Calculated properties

Compound, Space group, Method, Result, experiment
SrNi3Ge2, P6_3/mmc, DFT (LDA), volume 15.7 Å3/atom, -
BNH, P3m1, r2SCAN+D4, volume 5.9 Å3/atom, -
Cs3Bi2Cl9, P-3m1, r2SCAN+rVV10, ω_max(Γ) without LO-TO splitting 291 cm⁻¹; frequency of the most intense Raman mode in the 120–400 cm⁻¹ range 291 cm⁻¹; absolute Raman efficiency of the dominant line in the 120–400 cm⁻¹ window 494.8 10⁻⁹ per cm and steradian; differential Raman cross-section per unit volume summed over all non-LO lines between 120 and 400 cm⁻¹ 850.7 10⁻⁹ per cm and steradian; peak area of the strongest Raman mode in the 120–400 cm⁻¹ region normalized to the area of the entire spectrum 33 %, -
TaNS, Pmmn, r2SCAN+rVV10, E_form -1.20 eV atom⁻¹, -
ScGaHfS5, P-3m1, r2SCAN+rVV10, volume 21.9 Å3/atom, -
ordered TaNiGe0.125Si0.875, Pm, DFT-r2SCAN, magnetic moment 0.00 Bohr magnetons per atom, -
Li4WO5, Cm, r2SCAN+U, E_form -2.36 eV atom⁻¹, -
trirutile MgSb2O6, -, r2SCAN+rVV10, lowest zone-center optical phonon frequency 114 cm⁻¹; maximum zone-center phonon frequency with LO-TO splitting 807 cm⁻¹, -
CaGaSn, P63/mmc, DFT-r2SCAN, theoretical electronic band gap 0.00 eV, -
RbVB2O6, Cc, DFT (LDA), E_form -2.63 eV atom⁻¹, -
HfZr2CdB4, P-6m2, DFT-r2SCAN, room-temperature resistivity 26.3 micro-ohm cm, -
Tl2BaTiSe4, I-42m, DFT-r2SCAN, theoretical direct gap Eg^dir 2.00 eV, -
Na2TiO3, C2/m, "HSE06, of the electrons alone, at long wavelengths", birefringence 0.270; index of refraction 1.909, -
CaGeO3 perovskite, Pnma, DFT-r2SCAN, electron effective mass for density of states calculations 0.51 m_0; electron effective mass in the lightest direction 0.43 m_0; heaviest principal electron mass 0.60 m_0; energy separation to the next conduction band at the CBM 3.13 eV; hole density-of-states effective mass 3.88 m_0; mh* along the lightest direction 1.81 m_0, -
NaAlS2, R-3m, r2SCAN+rVV10, electron effective mass for density of states calculations 1.01 m_0; electron effective mass in the lightest direction 0.34 m_0; heaviest principal electron mass 0.88 m_0; energy separation to the next conduction band at the CBM 2.00 eV; hole density-of-states effective mass 5.75 m_0; mh* along the lightest direction 0.80 m_0, -
AgAlGeSe4, I-4, r2SCAN+rVV10, theoretical electronic band gap 1.80 eV, AgAlGeSe4 (phase not stated): band gap = 2.02 eV